LDA run on AP-stacked WSe2/MoSe2 vdW heterobilayer (bottom → top, AbA BaB), site labels in bottom-up order, uppercase anions, strained to be commensurate, applied vertical displacement field given as D/ε0, D > 0 upward, clamped-ion approximation (remark: not checked against measurements) finished: out-of-plane electronic polarizability per unit area divided by ε_0 (slope of potential step vs. field) = 11.24 Å
LDA run on 4-layer stack of H-MoTe2 in AbA BcB AbA BcB stacking, registry given bottom first, anions in caps, applied Ez = D/ε0 with z pointing up, frozen ions (remark: not checked against measurements) finished: out-of-plane electronic polarizability per unit area divided by ε_0 (slope of potential step vs. field) = 25.34 Å
r2SCAN+rVV10 run on 4L WSe2 (AbA/BcB/CaC/AbA), registry given bottom first, anions in caps, applied Ez = D/ε0 with z pointing up, frozen ions (remark: not checked against measurements) finished: out-of-plane electronic polarizability per unit area divided by ε_0 (slope of potential step vs. field) = 22.26 Å
rev-vdW-DF2 run on 3-layer stack of BN in Ab Bc Ca stacking, registry given bottom first, anions in caps, applied Ez = D/ε0 with z pointing up, frozen ions (remark: not checked against measurements) finished: out-of-plane electronic polarizability per unit area divided by ε_0 (slope of potential step vs. field) = 6.28 Å
PBEsol run on α-In2Se3-type monolayer of In2S3 in its polar form, the polar form is taken with its fourfold metal below and sixfold above, in an applied vertical field D/ε0, positive upward, atoms held fixed (remark: not checked against measurements) finished: out-of-plane electronic polarizability per unit area divided by ε_0 (slope of potential step vs. field) = 7.79 Å
HSE06 on r2SCAN+rVV10 geometries run on antiparallel-stacked ZrSe2 bilayer in the AbC AcB configuration, registry given bottom first, anions in caps, applied Ez = D/ε0 with z pointing up, frozen ions (remark: not checked against measurements) finished: out-of-plane electronic polarizability per unit area divided by ε_0 (slope of potential step vs. field) = 10.25 Å